Simulation summary

MgZr2Zn2 (P4/mbm); DFT-r2SCAN; plasma frequency 2.51 eV; Fermi velocity vF (rms) 2.94 ×10⁵ m/s; product of electrical resistivity ρ and carrier mean free path λ 25.0 ×10⁻¹⁶ Ω m²; min. plasma freq. 2.44 eV; maximum plasma frequency 2.65 eV; figure of merit ρλ along the optimal transport axis 23.5 ×10⁻¹⁶ Ω m²
Zn3Ag2Pd (Cmmm, orthorhombic); DFT-r2SCAN; plasma frequency 8.53 eV; Fermi velocity vF (rms) 12.2 ×10⁵ m/s; product of electrical resistivity ρ and carrier mean free path λ 8.40 ×10⁻¹⁶ Ω m²; min. plasma freq. 8.46 eV; maximum plasma frequency 8.59 eV; figure of merit ρλ along the optimal transport axis 8.33 ×10⁻¹⁶ Ω m²
SrSn(AsO4)2 (C2/m); r2SCAN+SOC; magnitude of the valence-band spin splitting 0.00 meV; linear-in-k valence-band spin-splitting parameter 0.00 eV Å; spin-orbit-induced spin splitting in the conduction band 0.00 meV; spin-splitting coefficient αCB 0.00 eV Å
C12H11IN2O (P-1, triclinic); r2SCAN+rVV10; enthalpy of formation -0.08 eV/atom